Calculated properties

Task: estimate the DFT (r2SCAN) result for Ga3Rh2Sc2 (C2/m).
Answer: electrons per atom (filled shells, Sc 3d) 1.7, band centre from the Fermi level (filled shells, Sc 3d) -2.24 eV, electrons per atom (filled shells, Rh 4d) 8.4, band centre from the Fermi level (filled shells, Rh 4d) -2.84 eV, electrons per atom (filled shells, Ga 4s) 1.1 and band centre from the Fermi level (filled shells, Ga 4s) -7.03 eV

Q: What does DFT (r2SCAN) give for GaNi3Ca3 (Cmcm)?
A: The electrons per atom (filled shells, Ni 3d) is 9.0, the band centre from the Fermi level (filled shells, Ni 3d) is -1.66 eV, the electrons per atom (filled shells, Ga 4s) is 1.5, the band centre from the Fermi level (filled shells, Ga 4s) is -6.63 eV, the electrons per atom (filled shells, Ga 4p) is 2.9 and the band centre from the Fermi level (filled shells, Ga 4p) is -2.61 eV.

Q: What does DFT (r2SCAN) give for AlPtY (Pnma)?
A: The electrons per atom (filled shells, Y 4d) is 2.0, the band centre from the Fermi level (filled shells, Y 4d) is -2.80 eV, the electrons per atom (filled shells, Pt 5d) is 9.0, the band centre from the Fermi level (filled shells, Pt 5d) is -3.97 eV, the electrons per atom (filled shells, Al 3p) is 2.3 and the band centre from the Fermi level (filled shells, Al 3p) is -3.09 eV.

Q: What does DFT (r2SCAN) give for W3Mo13 (Amm2)?
A: The electrons per atom (filled shells, W 5d) is 4.8, the band centre from the Fermi level (filled shells, W 5d) is -3.06 eV, the electrons per atom (filled shells, Mo 4d) is 5.2 and the band centre from the Fermi level (filled shells, Mo 4d) is -2.99 eV.

Task: estimate the DFT (r2SCAN) result for MgSi16O32 (P2/m).
Answer: electrons per atom (filled shells, Si 3p) 0.9, band centre from the valence band top (filled shells, Si 3p) -8.33 eV, electrons per atom (filled shells, O 2p) 5.0 and band centre from the valence band top (filled shells, O 2p) -6.34 eV

Q: What does DFT (r2SCAN) give for MoTi3B4 (Pm)?
A: The electrons per atom (filled shells, Ti 3d) is 2.8, the band centre from the Fermi level (filled shells, Ti 3d) is -1.96 eV, the electrons per atom (filled shells, Mo 4d) is 5.1, the band centre from the Fermi level (filled shells, Mo 4d) is -2.76 eV, the electrons per atom (filled shells, B 2p) is 2.6 and the band centre from the Fermi level (filled shells, B 2p) is -3.75 eV.

Task: estimate the DFT (r2SCAN) result for Pt4ScCa2Ge3 (P-4m2).
Answer: electrons per atom (filled shells, Ge 4p) 3.2 and band centre from the Fermi level (filled shells, Ge 4p) -3.73 eV

Task: estimate the DFT (r2SCAN) result for In19Pd2La5 (P4/mmm).
Answer: electrons per atom (filled shells, In 5s) 1.1, band centre from the Fermi level (filled shells, In 5s) -5.34 eV, electrons per atom (filled shells, In 5p) 1.8 and band centre from the Fermi level (filled shells, In 5p) -2.77 eV

Task: estimate the DFT (r2SCAN) result for PtIrB (P21/m).
Answer: electrons per atom (filled shells, Ir 5d) 7.8, band centre from the Fermi level (filled shells, Ir 5d) -3.66 eV, electrons per atom (filled shells, Pt 5d) 8.8, band centre from the Fermi level (filled shells, Pt 5d) -4.17 eV, electrons per atom (filled shells, B 2p) 2.4 and band centre from the Fermi level (filled shells, B 2p) -5.64 eV

Q: What does DFT (r2SCAN) give for AuYOTe (P4/nmm)?
A: The electrons per atom (filled shells, Te 5s) is 1.8, the band centre from the valence band top (filled shells, Te 5s) is -11.51 eV, the electrons per atom (filled shells, Te 5p) is 4.6 and the band centre from the valence band top (filled shells, Te 5p) is -2.84 eV.

Q: What does DFT (r2SCAN) give for EuH2SiO4 (I-42d)?
A: The electrons per atom (filled shells, Si 3p) is 0.9, the band centre from the valence band top (filled shells, Si 3p) is -8.72 eV, the electrons per atom (filled shells, O 2p) is 5.0 and the band centre from the valence band top (filled shells, O 2p) is -7.24 eV.

Q: What does DFT (r2SCAN) give for Au2PtPdBa8 (P2/m)?
A: The electrons per atom (filled shells, Ba 5p) is 6.0, the band centre from the Fermi level (filled shells, Ba 5p) is -14.48 eV, the electrons per atom (filled shells, Pd 4d) is 9.7, the band centre from the Fermi level (filled shells, Pd 4d) is -2.93 eV, the electrons per atom (filled shells, Pt 5d) is 9.5 and the band centre from the Fermi level (filled shells, Pt 5d) is -3.07 eV.